Computed values

| Compound | Space group | Case | Functional | Remark | Result | measured |
|---|---|---|---|---|---|---|
| monoclinic Y3Cu4Zn2 | C2/m, no. 12 | - | PBEsol | without LO-TO splitting | highest-frequency Γ mode without LO–TO splitting 209 1/cm | - |
| TaNb3C2 | Pmn21 | (100) surface, 9.2 Å film | r²SCAN+SOC | - | electronic DOS in a window of about ±0.2 eV centered on the Fermi energy 0.520 states/eV per atom | - |
| tetragonal CaFeNiAs2(1 0 0) slab | I-4m2, no. 119 | 6.0 Å film | HSEsol | not the ground state; doubtful: it includes the strain energy of another functional's geometry | specific surface energy 1.14 J m-2 | - |
| rhombohedral Sc4RuZnGa2(10-10) slab | R-3m, no. 166 | 6.7 Å film | BEEF-vdW | doubtful: it includes the strain energy of another functional's geometry | specific surface energy 1.53 J m-2 | - |
| tetragonal V2CoNi2Si4(1 0 0) slab | I4mm, no. 107 | 3.8 Å film | r2SCAN | - | work function Φ 4.57 eV | - |
| monoclinic LiFeSi2O6(1 1 0) slab | C2/c, no. 15 | 12.6 Å film | r²SCAN+rVV10 | not the ground state | computed E_gap 1.49 eV | - |
| orthorhombic PdIn2(1 0 0) slab | Fddd, no. 70 | 8.2 Å film | PBEsol | - | electronic DOS in a window of about ±0.2 eV centered on the Fermi energy 0.410 states/eV per atom | - |
| tetragonal Hf4Ru5Sn(1 0 1) slab | P4/mmm, no. 123 | 9.5 Å film | r²SCAN+SOC | - | electronic DOS in a window of about ±0.2 eV centered on the Fermi energy 0.414 states/eV per atom | - |
| rhombohedral Sr3La3ScSe8 | R-3m, no. 166 | neutral vacancy on the selenium sublattice (VSe) (5-fold site), 30-atom cell | r2SCAN | - | average displacement of first-nearest-neighbor atoms away from the defect site 0.000 Å; maximum host-atom displacement Δr_max 0.058 Å | - |
| orthorhombic Co4Hf2SiGe3 | Amm2, no. 38 | - | optB88-vdW | doubtful: it includes the strain energy of another functional's geometry | Co2HfSi2–Co2HfGe2 mixing energy (I4/mmm endmembers as reference) 0.271 meV atom⁻¹ | - |
| orthorhombic silicon monoselenide (SiSe) | Cmc21, no. 36 | two-dimensional (2D) nanosheet, 2 layers | r²SCAN+D3(BJ) | - | ionization energy 4.92 eV | - |
| tetragonal NbCoAl | I4mm, no. 107 | substitutional titanium impurity at the niobium site (TiNb), 1 in 9 | r2SCAN | - | lattice parameter along the a axis 2.898 Å; c lattice constant 10.11 Å; average distance from the impurity site to the 14 nearest atoms 2.861 Å; relative change in volume per atom -0.415 % | - |
| orthorhombic manganese (Mn) | Cmcm, no. 63 | neutral hydrogen at an interstitial site (H(i)), 24-atom cell | r2SCAN | - | electronic DOS in a window of about ±0.4 eV centered on the Fermi energy 1.161 states/eV per atom | - |
| cubic HfCoNiGa | F-43m, no. 216 | substitutional mercury impurity at the gallium site (HgGa), 1 in 8 | r2SCAN | - | lattice parameter along the a axis 6.067 Å; average distance from the impurity site to the 8 nearest atoms 2.701 Å; relative change in volume per atom 1.212 % | - |
| rhombohedral IrRh2NiAl4(10-10) slab | R-3m, no. 166 | 6.0 Å film | r²SCAN+rVV10 | - | computed E_gap 0.00 eV | - |
| covellite CuS | P63/mmc | - | r2SCAN | - | lattice parameter along the a axis 3.773 Å; c lattice constant 16.34 Å | a = 3.792, c = 16.34 Å (covellite) |
| orthorhombic HfTa2Co4Ge2Si2 | Immm, no. 71 | - | HSE12s | - | electronic DOS in a window of about ±0.4 eV centered on the Fermi energy 0.323 states/eV per atom | - |
| Ag2SnSe3 | - | (010)-oriented film, about 13 Å thick ({110} on the underlying cubic axes), with Te for the outermost Se | BEEF-vdW | - | electronic DOS in a window of about ±0.2 eV centered on the Fermi energy 0.185 states/eV per atom | - |
| orthorhombic PtAg(0 1 0) slab | Pmmn, no. 59 | 11.8 Å film | LDA | doubtful: it includes the strain energy of another functional's geometry | specific surface energy 1.44 J m-2 | - |
| trigonal Pd2NiSb6(10-10) slab | P-31m, no. 162 | 22.9 Å film | r2SCAN | - | electronic DOS in a window of about ±0.2 eV centered on the Fermi energy 0.471 states/eV per atom | - |
| tetragonal Sr2Pd5AuGa2 | P4mm, no. 99 | - | LDA | - | electronic DOS in a window of about ±0.4 eV centered on the Fermi energy 0.355 states/eV per atom | - |
| orthorhombic Na2FeBr4 | Cmmm, no. 65 | substitutional selenium impurity at the bromine site (SeBr) (4-fold site), 1 in 16 | LDA | - | total spin magnetic moment of the cell 17 Bohr magnetons; maximum local spin moment 3.640 Bohr magnetons | - |
| orthorhombic ZrTiSi2(1 0 0) slab | Pmn21, no. 31 | 3.7 Å film | PBEsol | - | electronic DOS in a window of about ±0.2 eV centered on the Fermi energy 0.752 states/eV per atom | - |
| MoO3 | Cc | - | PBEsol | - | mean separation ⟨d⟩ between molybdenum and its 3 closest neighbors 1.765 Å | - |
| monoclinic YHf2Zr3N6(1 0 0) slab | C2/m, no. 12 | 6.9 Å film | HSE06 | doubtful: it includes the strain energy of another functional's geometry | specific surface energy 1.63 J m-2 | - |
| orthorhombic YAgSeTe | Cmm2, no. 35 | neutral antisite silver on the yttrium sublattice (AgY) (next to 4 Se and 2 Te), 32-atom cell, from the pure elements | HSE06 | doubtful: it includes the strain energy of another functional's geometry | formation energy E_f 6.39 eV | - |
| tetragonal SrIrPdGa2(1 0 0) slab | P4/nmm, no. 129 | 8.7 Å film | TM | doubtful: it includes the strain energy of another functional's geometry | specific surface energy 1.25 J m-2 | - |
| trigonal TiSnPt2Se8 | P3m1, no. 156 | neutral antisite tin on the platinum sublattice (SnPt) (site 1 of 2), 36-atom cell | r²SCAN+D3(BJ) | - | electronic DOS in a window of about ±0.4 eV centered on the Fermi energy 0.183 states/eV per atom | - |
| monoclinic TaTi7Ru6Cu2 | C2/m, no. 12 | far pair | r²SCAN-L | - | electronic DOS in a window of about ±0.4 eV centered on the Fermi energy 0.573 states/eV per atom | - |
| monoclinic In2Au2Sn(0 1 0) slab | P21/m, no. 11 | 7.1 Å film | HSE06 | - | electronic DOS in a window of about ±0.2 eV centered on the Fermi energy 0.473 states/eV per atom | - |
| monoclinic AgVF6(1 0 0) slab | C2/m, no. 12 | 11.8 Å film | MS1 | - | ionization energy 7.43 eV | - |
| rhombohedral MgY2GeO6(11-20) slab | R-3, no. 148 | 10.8 Å film | HSE06 | - | average nearest-neighbor distance ⟨dNN⟩ 1.952 Å; film thickness (nucleus to nucleus) 10.00 Å; smallest interatomic separation 1.809 Å | - |